First-principles data

DFT (r2SCAN) run on Al (space group Fm-3m), bismuth diffusing by the vacancy mechanism, on Al's site, paired with a vacancy of Al finished: magnetic moment of the bismuth atom in the minimum-energy configuration = 0 μB, relaxation volume in the lowest-energy state = 13.6 Å^3, closest Bi-Al contact in the lowest-energy structure = 2.86 Å